We ran PBEsol on HSE06 geometries on an N vacancy (charge +1; 2.2 Å into the amorphous Si3N4 from the interface; nearest its centre are Si at 1.5 Å, Si at 1.7 Å and Si at 2.2 Å) in a stack of Si$_{3}$N$_{4}$ on (111) silicon (remark: atoms' shifts narrowly missed their lab check; one small model of the interface) and found that its initial-state N 1s core-electron binding energy shift (ΔCEBE) induced by the defect on one atom lying 2.8 Å from its centre, the 3rd of 5 classes at that radius from highest to lowest value is 0.59 eV, its defect-induced N 1s XPS binding energy shift in the initial-state approximation for an atom located 2.8 Å from the center of the defect, ranked 2nd of the 5 types there in descending order of value is 1.01 eV, its initial-state N 1s core-level shift (CLS) in binding energy due to the defect for a single atom at 2.8 Å from its centre (highest in value of 5 inequivalent sites there) is 1.25 eV, its defect-induced initial-state ΔE$_{B}$(N 1s) for one atom at a distance of 3.0 Å from the defect center is 1.09 eV, its defect-induced initial-state Si 2p binding-energy shift for one atom 3.4 Å from the defect center (lower-valued of 2 site types at that distance) is 0.21 eV and its defect-induced initial-state Si 2p binding-energy shift for one atom 3.4 Å from the defect center (higher-valued of 2 site types at that distance) is 0.65 eV.

We ran PBEsol on HSE06 geometries on an N dangling bond (backed by three Ga) (charge -1; 1.1 Å into the GaN from the interface at the N face (000-1) of GaN; nearest its centre are N at 0.0 Å, Ga at 1.8 Å and Ga at 1.9 Å) in a stack of Al$_{2}$SiO$_{5}$-on-GaN heterostructure with (0001) substrate orientation (remark: atoms' shifts narrowly missed their lab check; one small model of the interface) and found that its change in N 1s binding energy on introducing the defect (initial-state model, 2-atom average for the higher-valued of 2 kinds of site 3.1 Å from the defect centre) is -0.46 eV, its defect-induced N 1s core-level binding energy shift (initial-state approximation, mean of 2 atoms at 3.2 Å from the defect centre, lower-valued of 2 groups there) is -0.43 eV, its defect-induced initial-state N 1s binding-energy shift for one atom 3.2 Å from the defect center (higher-valued of 2 site types at that distance) is -0.37 eV, its defect-induced initial-state ΔE$_{B}$(N 1s) for one atom at a distance of 3.3 Å from the defect center is -0.40 eV, its defect-induced O 1s BE shift without final-state effects (mean of 2 atoms 3.4 Å from the defect center) is -0.51 eV and its defect-induced initial-state ΔE$_{B}$(Al 2p) for one atom at a distance of 3.5 Å from the defect center is -0.46 eV.

We ran PBEsol on HSE06 geometries on an N dangling bond (backed by three Ga) with O in place of the N (charge 0; 1.1 Å into the GaN from the interface at the N face (000-1) of GaN; nearest its centre are O at 0.0 Å, Ga at 1.9 Å and Ga at 1.9 Å) in a stack of SiO$_{2}$/GaN system (polar GaN orientations) (remark: atoms' shifts narrowly missed their lab check; one small model of the interface) and found that its defect-induced N 1s BE shift without final-state effects (mean of 4 atoms 3.2 Å from the defect center) is 0.07 eV and its defect-induced initial-state ΔE$_{B}$(O 1s) for one atom at a distance of 3.2 Å from the defect center is -0.10 eV.

We ran PBEsol on r²SCAN geometries on N on O's site (0.7 Å outside the electrode's outer plane; nearest its centre are N at 0.0 Å, N at 1.4 Å and Ti at 2.0 Å) in a stack of (010)-oriented monoclinic ZrO$_{2}$ between two (001)-oriented TiN electrodes with O added at an areal density of 5.5 nm⁻² (remark: atoms' shifts narrowly missed their lab check; one small model of the interface; includes a wider rearrangement of the stack; atoms move off their sites) and found that its defect-induced initial-state ΔE$_{B}$(N 1s) for one atom at a distance of 3.1 Å from the defect center is -0.25 eV, its defect-induced initial-state ΔE$_{B}$(O 1s) for one atom at a distance of 3.1 Å from the defect center is 0.20 eV, its defect-induced initial-state ΔE$_{B}$(N 1s) for one atom at a distance of 3.3 Å from the defect center is -0.13 eV and its defect-induced initial-state ΔE$_{B}$(N 1s) for one atom at a distance of 3.4 Å from the defect center is -0.11 eV.

When interstitial Si (charge -2; 5.8 Å into the amorphous Si3N4 from the interface; nearest its centre are Si at 0.0 Å, H at 1.4 Å and N at 1.7 Å) in a stack of SiO$_{2}$ with an underlying Si$_{3}$N$_{4}$ layer is calculated with PBEsol on HSE06 geometries (remark: atoms' shifts narrowly missed their lab check; one small model of the interface; includes a wider rearrangement of the stack; a bond of the stack has broken), the defect-induced initial-state N 1s binding-energy shift for one atom 3.6 Å from the defect center (lower-valued of 2 site types at that distance) is -1.05 eV and the defect-induced initial-state N 1s binding-energy shift for one atom 3.6 Å from the defect center (higher-valued of 2 site types at that distance) is -0.72 eV.

We ran PBEsol on HSE06 geometries on an N vacancy (charge -1; 3.3 Å into the GaN from the interface at the N face (000-1) of GaN; nearest its centre are Ga at 1.7 Å, Ga at 1.8 Å and Ga at 1.9 Å) in a stack of Si3N4 on the polar faces of GaN (remark: atoms' shifts narrowly missed their lab check; one small model of the interface) and found that its defect-induced initial-state ΔE$_{B}$(N 1s) for one atom at a distance of 3.4 Å from the defect center is -0.49 eV and its defect-induced initial-state ΔE$_{B}$(Ga 2p) for one atom at a distance of 3.6 Å from the defect center is -0.28 eV.